Computed values

When a neutral Al-on-Ti antisite (site 1 of 2) in Ti4InAlC2 [P-6m2] (32-atom cell) is calculated with DFT-PBE, the DOS within ~0.4 eV of EF is 0.396 states/eV per atom.
When the (11-20) HgCd₂S₂Se surface [P3m1, trigonal] (film 6.3 angstroms in thickness) is calculated with DFT-PBEsol, the conduction band minimum below the vacuum level is 4.35 eV.
When neutral Geᵢ in ordered Ge₀.₃₇₅Si₀.₆₂₅ [Amm2, orthorhombic] (32-atom host supercell, Si-rich regime) is calculated with DFT-r2SCAN, the formation energy is 4.37 eV.
We ran DFT-PBEsol on KYOS [Pmm2, orthorhombic] and found that its average ε∞ is 3.543 and its n_avg (long-wavelength limit, mean over directions) is 1.882.
When neutral Cᵢ in antimony arsenide [R3m, rhombohedral] (32-atom host supercell, As-rich regime) is calculated with DFT-r2SCAN, the formation energy is 3.39 eV.
We ran DFT-PBEsol on Al(Ge) in ordered RuGe₀.₅Si₀.₅ [P4/mmm, tetragonal] (1-in-8 replacement) and found that its substitution energy E_sub is -1.18 eV.
Experimentally, TiCu (amorphous) has a density of 6.25 g/cm³. When TiCu [Pnma, orthorhombic] is calculated with DFT-PBE, the cell length a is 5.222 Å, the unit-cell edge length b is 4.203 Å, the unit-cell edge length c is 5.299 Å, the density is 6.363 g/cm³, the mean NN distance is 2.584 Å and the shortest nearest-neighbor distance is 2.584 Å.
We ran DFT-PBEsol on the (111) L12 Ni₃Fe surface (film 4.0 angstroms in thickness) and found that its surface energy is 2.39 J/m².
When Zn substituting for B (next to 2 P and 2 Sb) in AlB3P2Sb2 [Cmm2] (1 in 12) is calculated with DFT-r2SCAN, the DOS within ~0.4 eV of EF is 0.139 states/eV per atom.
When In substituting for Ta in WTaS2Se2 [P-6m2] (1 in 4) is calculated with PBE+D3(BJ), the DOS within ~0.4 eV of EF is 0.275 states/eV per atom.
When Si₂GeC [P-4m2, tetragonal] is calculated with GFN1-xTB (tight binding) (remark: doubtful: the cell and its end members may not have kept one structure), the enthalpy of mixing ΔH_mix from the F-43m end members SiGe and SiC is 196.2 meV/atom.
We ran DFT-PBEsol on LaAlFe₂O₆ [R32, rhombohedral] and found that its density is 5.951 g/cm³, its mean NN distance is 1.895 Å, its cell length a is 5.200 Å, its unit-cell edge length c is 13.35 Å, its average distance from La to its 9 nearest neighbors is 2.630 Å and its average distance from Al to its 9 nearest neighbors is 2.407 Å.
We ran DFT (LDA) on the (110) Pt2Mo-type VNi₂ surface [Immm, orthorhombic] (film 10.2 angstroms in thickness) and found that its surface energy is 2.82 J/m².
We ran DFT-PBEsol on the (100) surface of TiTaGe2Si2 [C2] (4.3 Å film) and found that its surface energy is 1.59 J/m².
When Si₃Sn₂C [P321, trigonal] is calculated with HSE06@PBE, the computed energy gap is 1.02 eV.
We ran DFT-PBE on a (001) film of Co2Pd (about 12 Å thick ({110} on the underlying cubic axes), with Mn for the outermost Co) and found that its DOS within ~0.2 eV of EF is 0.897 states/eV per atom, its spin polarization near EF is -68.42 % and its maximum atom-resolved spin moment is 3.838 μB.
We ran DFT-PBE on indium monophosphide [I-4m2, tetragonal] (-1.5% biaxial strain in the (001) plane) and found that its cell length a is 4.147 Å and its unit-cell edge length c is 6.054 Å.
When Br(Se) (site 4 of 6) in ordered HfS₀.₂₅Se₁.₅Te₀.₂₅ [Pm, monoclinic] (1-in-12 replacement) is calculated with SevenNet-0+D3(BJ) (machine-learned potential), the substitution energy E_sub is -0.32 eV.
We ran DFT (LDA) on Bi(Si) in chromium silicon tritelluride [R-3, rhombohedral] (1-in-6 replacement) (remark: doubtful: the moment doesn't fit the electron count, so bands are partly filled on this k-mesh) and found that its net spin magnetic moment per cell is 17.88 μB and its maximum atom-resolved spin moment is 3.483 μB.
When MnFePtNi9 [Amm2] is calculated with SevenNet-0 (machine-learned potential), the polycrystalline shear wave velocity is 2.407 km s⁻¹ and the θD from the mean sound velocity is 358.4 K.
When the (100) SrAuSi₃ surface [I4mm, tetragonal] (film 8.8 angstroms in thickness) is calculated with r²SCAN+D3(BJ) (remark: doubtful: it includes the strain energy of another functional's geometry), the surface energy is 0.97 J/m².
We ran DFT-PBE on thallium gallium selenide [I4/mcm, tetragonal] and found that its hole conductivity effective mass (directional harmonic mean) is 0.670 mₑ.
We ran DFT-PBEsol on the (100) BaFe₂PAs surface [I4mm, tetragonal] (film 3.8 angstroms in thickness) (remark: doubtful) and found that its DOS within ~0.2 eV of EF is 1.449 states/eV per atom.
When the (010) Fe₃Co surface [Cmmm, orthorhombic] (film 5.9 angstroms in thickness) is calculated with DFT-PBEsol, the spin polarization near EF is -52.31 % and the maximum atom-resolved spin moment is 2.691 μB.
We ran PET-MAD-S 1.6+D3(BJ) (machine-learned potential) on CuAu-ordered In₀.₅Ga₀.₅P and found that its atomic volume is 22.5 Å^3/atom.
We ran DFT-PBE on the (0001) β-trisilicon tetranitride surface (film 4.4 angstroms in thickness) and found that its mean NN distance is 1.675 Å, its slab thickness between the outermost nuclei is 3.604 Å and its shortest nearest-neighbor distance is 1.617 Å.
We ran PET-OMAD-S+D3(BJ) (machine-learned potential) on the (010) lithium selenoindate surface [Pna2₁, orthorhombic] (film 12.8 angstroms in thickness) and found that its surface energy is 0.63 J/m².
When neutral V(K) in antifluorite dipotassium hexabromoosmate (36-site supercell, all Δμ = 0 relative to the elemental phases) is calculated with DFT-PBE (remark: doubtful: it includes the strain energy of another functional's geometry), the formation energy is 3.45 eV.
When the (100) platinum dibismuthide surface [I4/mmm, tetragonal] (film 6.8 angstroms in thickness) is calculated with DFT-PBE, the mean NN distance is 2.803 Å, the slab thickness between the outermost nuclei is 4.841 Å and the shortest nearest-neighbor distance is 2.756 Å.
We ran DFT-PBE on a 2D sheet of cadmium dichloride [R-3m, rhombohedral] (3 ML) and found that its conduction band minimum below the vacuum level is 4.33 eV.
We ran DFT-PBE on HfZr2N3 [Immm] and found that its DOS within ~0.4 eV of EF is 0.323 states/eV per atom, its highest zone-center phonon frequency of the computed cell is 499.4 cm⁻¹, its intraband plasma frequency ωp (isotropic average) is 7.915 eV, its product of resistivity and electron mean free path, averaged over directions is 7.681 10⁻¹⁶ Ω m² and its enthalpy of mixing ΔH_mix from the Fm-3m end members HfN and ZrN is -5.255 meV/atom.
We ran DFT-PBEsol on a thin (11-20)-oriented layer of LaGa₂ (roughly 8 Å in thickness, outermost Ga sites occupied by Cu) and found that its mean NN distance is 2.625 Å, its thickness between the outermost atoms is 6.109 Å and its nearest-neighbor distance between a substituted site and the rest of the film is 2.380 Å.